crystal, case, method, remark, result
gas-phase dissociation Zr(SiMe3)Cl3⁺ → ZrCl3 + SiMe3⁺, -, ωB97M-V//ωB97X-D3(BJ), not checked against measurements, dissociation energy at 0 K 0.58 eV
"Si(110), with one H on each top Si atom", "band of the bend of SiH bonded to three Si (2 modes per cell) at the reacting site before the step Si-H* + HfCl4 → Si-HfCl3* + HCl, 1.3 nm² cell", PBEsol, "not checked against measurements; rough, from few k-points", in-plane IR intensity per cell (x + y) 520 km/mol